| crystal | symmetry | functional | lowest optical phonon frequency at Γ (imaginary shown as negative) [cm^-1] |
|---|---|---|---|
| AsBi3Mg2 | C2 | GGA-PBEsol | 20.40 |